First-principles data

Task: estimate the rVV10 result for a neutral W vacancy in TaWSe4 in Pmma (24-atom cell, from the pure elements).
Answer: E_f 2.73 eV

Task: estimate the r2SCAN result for a neutral Hg monovacancy (site 1 of 2) in ordered Cd0.6Hg0.4Te in Cm (30-atom cell, from the pure elements) (remark: doubtful).
Answer: E_f 1.87 eV

Task: estimate the PBEsol result for neutral interstitial Rb in Cs2RbFeF6 in Fm-3m (30-atom cell, from the pure elements).
Answer: E_f 0.85 eV

Q: What does r2SCAN give for a neutral N monovacancy in Sc2VInN in P4/mmm (30-atom cell, from the pure elements)?
A: The E_f is 4.21 eV.

Q: What does LDA give for a neutral Mo monovacancy in Mo3Ni in Pm-3n (32-atom cell, Mo-rich) (remark: doubtful: it includes the strain energy of another functional's geometry)?
A: The E_f is 3.18 eV.

Q: What does MACE-MPA-0 (machine-learned potential) give for a neutral Sc vacancy (site 2 of 2) in Sc3Ti2TaN6 in C2/m (36-atom cell, from the pure elements)?
A: The E_f is 3.63 eV.

Q: What does LDA give for the neutral H interstitial in zinc blende InAs (32-atom cell, As-rich) (remark: doubtful: it includes the strain energy of another functional's geometry)?
A: The E_f is 0.75 eV.

Q: What does PBEsol give for a neutral Si-on-C antisite (next to 3 Si and 1 Ti) in TiSi4C5 in I-4 (40-atom cell, from the pure elements)?
A: The E_f is 2.93 eV.

Q: What does PET-OMAD-S (machine-learned potential) give for a neutral Pd monovacancy (site 3 of 3) in Pt4Pd5In4 in P-1 (26-atom cell, from the pure elements)?
A: The E_f is 1.09 eV.

Q: What does rVV10 give for a neutral O monovacancy in MoOBr4 in I4 (30-atom cell, from the pure elements)?
A: The E_f is 3.20 eV.

Q: What does SevenNet-0 (machine-learned potential) give for a neutral Cu antisite on the Zn site in Sr2CuZn2Sb3 in P63/mmc (48-atom cell, from the pure elements)?
A: The E_f is 0.41 eV.

Task: estimate the HSE06 result for a neutral Pb monovacancy (next to 2 S and 4 Se) in ordered PbS0.4Se0.6 in Immm (30-atom cell, from the pure elements) (remark: doubtful: it includes the strain energy of another functional's geometry).
Answer: E_f 2.68 eV

Task: estimate the PBEsol result for a neutral N monovacancy (site 1 of 4) in ordered Y3Sc0.5Al0.5N4 in R-3m (48-atom cell, from the pure elements).
Answer: E_f 3.20 eV

Q: What does r2SCAN+rVV10 give for a neutral Ir monovacancy in TaRu3IrCo3 in P-4m2 (32-atom cell, from the pure elements)?
A: The E_f is 2.81 eV.

Task: estimate the MACE-MPA-0 (machine-learned potential) result for a neutral Ta vacancy in TaPd6Al in P4/mmm (32-atom cell, from the pure elements).
Answer: E_f 2.44 eV

Q: What does HSE06 give for a neutral In monovacancy (site 3 of 4) in ordered BaIn2.5Al1.5 in P-4m2 (30-atom cell, from the pure elements) (remark: doubtful: it includes the strain energy of another functional's geometry)?
A: The E_f is 1.30 eV.

Q: What does r2SCAN give for the neutral O interstitial in ordered Mg0.5Cd0.5S0.5Te0.5 in P3m1 (36-atom cell, from the pure elements)?
A: The E_f is -0.91 eV.

Task: estimate the PET-MAD-S 1.6 (machine-learned potential) result for a neutral Te monovacancy (4-fold site) in sylvanite AuAgTe4 (24-atom cell, from the pure elements).
Answer: E_f 1.12 eV

Q: What does N12 give for a neutral Ta vacancy (site 5 of 7) in Ta13Nb3 in Amm2 (32-atom cell, Nb-rich) (remark: doubtful: it includes the strain energy of another functional's geometry)?
A: The E_f is 3.22 eV.

Task: estimate the rMS-RPBEl result for a neutral Ba monovacancy (14-fold site) in Ba5Pt2In in Fmmm (32-atom cell, from the pure elements) (remark: doubtful: it includes the strain energy of another functional's geometry).
Answer: E_f 0.19 eV

Task: estimate the MACE-MPA-0 (machine-learned potential) result for a neutral P monovacancy (next to 4 In) in ordered In0.8Al0.2P0.4As0.6 in Imm2 (30-atom cell, from the pure elements).
Answer: E_f 2.04 eV

Task: estimate the optB88-vdW result for a neutral Sr interstitial in SrScSb in P4/nmm (24-atom cell, from the pure elements) (remark: doubtful: it includes the strain energy of another functional's geometry).
Answer: E_f 3.27 eV

Task: estimate the HSE06 result for a neutral N interstitial in NbTi5Si6 in Immm (24-atom cell, from the pure elements) (remark: doubtful: it includes the strain energy of another functional's geometry).
Answer: E_f -0.07 eV

Q: What does rVV10 give for a neutral I monovacancy (site 3 of 4) in ZrI4 in C2/c (40-atom cell, Zr-rich)?
A: The E_f is 1.30 eV.

Q: What does OFR2 give for a neutral Au antisite on the Pt site in PtAu4 in I4/m (30-atom cell, Pt-rich) (remark: doubtful: it includes the strain energy of another functional's geometry)?
A: The E_f is -0.22 eV.

Q: What does r2SCAN+SOC give for a neutral Ba monovacancy in Ba2Au3AgGa4 in P-4m2 (30-atom cell, from the pure elements) (remark: doubtful: it includes the strain energy of another functional's geometry)?
A: The E_f is 3.42 eV.

Q: What does r2SCAN give for a neutral N vacancy in CaInN in P4/nmm (24-atom cell, from the pure elements)?
A: The E_f is 0.53 eV.

Task: estimate the HSE06+D3(BJ) result for a neutral Zn monovacancy (site 1 of 2) in CdSnZn2O4 in Pm (32-atom cell, from the pure elements) (remark: doubtful: it includes the strain energy of another functional's geometry).
Answer: E_f 4.10 eV

Q: What does PET-OMat-S (machine-learned potential) give for a neutral Cl antisite on the Cu site in La5Cu4P4O4Cl2 in I4/mmm (38-atom cell, from the pure elements) (remark: doubtful: the cell, or its vacuum, may be too small for this result)?
A: The E_f is 0.70 eV.

Task: estimate the PBEsol result for the neutral H interstitial in WB4 in P63/mmc (40-atom cell, W-rich).
Answer: E_f 0.62 eV

Q: What does vdW-DF2 give for a neutral Zn monovacancy (site 3 of 4) in Sr3Zn11 in C2/m (28-atom cell, Sr-rich) (remark: doubtful: it includes the strain energy of another functional's geometry)?
A: The E_f is 0.13 eV.

Q: What does r2SCAN+SOC give for a neutral La antisite on the Pd site (site 3 of 3) in Ca3La3Pd4 in C2 (30-atom cell, from the pure elements) (remark: doubtful: it includes the strain energy of another functional's geometry)?
A: The E_f is 2.88 eV.